Calculated properties

Crystal, Symmetry, Method, Remark, Pugh ratio (K/G), Speed of sound (longitudinal) [km/s], S-wave velocity VS [km/s], Average speed of sound [km/s], T_Debye [K], Lower limit of lattice thermal conductivity [W/m-K]
CoC4O4·4H2O, C2/c, r²SCAN+U+rVV10, -, 2.95, 4.67, 2.26, 2.54, 362, 1.2
BaCu2GeSe4, "P3121, No. 152", r²SCAN+rVV10, -, 1.97, 4.04, 2.22, 2.48, 254, 0.56
La-438, "I4/mmm, No. 139", r²SCAN+U, -, 2.35, 5.69, 2.97, 3.32, 411, 1.1
Y2GeSe, "R-3m, No. 166", r²SCAN+rVV10, "metallic, and in good metals electrons carry most of the heat", 1.52, 4.97, 2.95, 3.26, 333, 0.71